Computed values

NaLiAl2Si4O12 (C2) was studied in revPBE (remark: doubtful: it includes the strain energy of another functional's geometry), where its ΔEf equals -2.60 eV/atom.